DFT results

ordered In₀.₅GaAl₀.₅Se₃ (C2/c, no. 15) by HSE06 hybrid DFT → cell volume per atom 24 A^3/atom
InMnF₃ (C2/m, no. 12) by r2SCAN+rVV10 (remark: not the ground state) → magnetization M 1.0 μB/atom
Ba₃Tm₂O₅Cl₂ (I4/mmm, no. 139), Br at the Cl position, 1 out of 4 by HSE06 hybrid DFT (remark: doubtful) → theoretical largest energy gap near the Fermi level 5.033 eV
SnSi₅ (P1, no. 1), As at the Si position (site 8 of 10), 1 out of 30 by TPSS → theoretical E_LUMO − E_HOMO 0.000 eV
In₇Te₁₀ (R32, no. 155), Mo at the In position (site 1 of 3), 1 out of 14 by PET-OMat-S+D3(BJ) (machine-learned potential) → ΔE_sub 2.9 eV
Li₆NCl₃ (P-3m1, no. 164), (11-20)-oriented surface, t_film = 3.6 Å by HSE06 hybrid DFT → surface energy σ 0.3 J m⁻²
ordered In₀.₁₂₅Ga₀.₈₇₅P₀.₂₅As₀.₇₅ (Cmm2, no. 35), neutral As monovacancy (site 2 of 3), calculated in a cell of 32 atoms by CAM-B3LYP (remark: doubtful: a missing or small moment may come from starting with too little spin, or none) → theoretical largest energy gap near the Fermi level 0.617 eV, theoretical E_LUMO − E_HOMO 0.000 eV, total spin moment m_s of the cell 0.000 μB, highest spin moment of any atom 0.000 μB
BaCdOS (P63mc), (11-20) surface, 6.3 Å film by DFT (PBEsol) → E_vac − E_VBM 4.7 eV